Calculated properties

r2SCAN+rVV10 run on monoclinic MoTe2(001)/orthorhombic Ag3PS4(110) interface (remark: this method failed a lab check: work of separation) finished: ideal work of separation = 0.32 J/m²
r2SCAN+rVV10 run on rhombohedral BaTiO3(11-20)/orthorhombic La2TiO5(001) interface finished: ideal work of separation = 1.59 J/m², shortest distance across the interface = 1.92 Å, interfacial dipole energy = 1.52 eV
r2SCAN+rVV10 run on cubic NiAl(110)/tetragonal HgCdTe2(100) [zincblende (110)] interface (remark: this method failed a lab check: work of separation) finished: ideal work of separation = 1.10 J/m²
r2SCAN+rVV10 run on cubic CsCl(100)/tetragonal Pb2ZrTiO6(110) [perovskite (100)] interface finished: ideal work of separation = 0.56 J/m², shortest distance across the interface = 2.62 Å, interfacial dipole energy = 0.01 eV
r2SCAN+rVV10 run on Ru(0001)/Co2Si-structured Ni2Si(100) finished: ideal work of separation = 4.35 J/m², adhesion work (no more than twice the surface energy of the metal) = 4.35 J/m², θ_c = 70 degrees, interlayer distance at the interface = 1.84 Å
r2SCAN+rVV10 run on hexagonal NbN(10-10)/monoclinic NbSb2(20-1) interface finished: ideal work of separation = 0.75 J/m², shortest distance across the interface = 2.15 Å, ΔΦ (NbN relative to NbSb2) = 0.79 eV
r2SCAN+rVV10 run on Fd-3m Bi2Ru2O7(111) on P-3m1 TiTe2(0001) finished: ideal work of separation = 0.74 J/m², shortest distance across the interface = 2.88 Å, ΔΦ (Bi2Ru2O7 relative to TiTe2) = -1.21 eV
r2SCAN+rVV10 run on two-layer CrOBr slab finished: W_sep = 0.259 J/m², shear-mode force constant per unit area = 18.0 GPa/nm, interlayer distance between facing atomic planes = 2.902 Å
r2SCAN+rVV10 run on cubic LaNi2(110)/cubic AlAs(110) interface (remark: this method failed a lab check: work of separation) finished: ideal work of separation = 1.93 J/m²
r2SCAN+rVV10 run on hexagonal Mo2GaC(0001)/orthorhombic Zn2SnO4(101) [spinel (111)] interface (remark: this method failed a lab check: work of separation) finished: ideal work of separation = 2.75 J/m²
r2SCAN+rVV10 run on R-3m Sb(0001) on Pm-3n Nb3Pt(111) finished: ideal work of separation = 2.45 J/m², shortest distance across the interface = 2.85 Å, ΔΦ (Sb relative to Nb3Pt) = 0.15 eV
r2SCAN+rVV10 run on rhombohedral LaCuO2(01-12)/rhombohedral RbSmSe2(11-20) interface finished: ideal work of separation = 1.05 J/m², shortest distance across the interface = 2.28 Å, interfacial dipole energy = -0.74 eV